Calculated properties

[GGA-PBEsol] tetragonal KNi2Be4As2 (P4/mmm): net spin moment = 0.00 Bohr magnetons per atom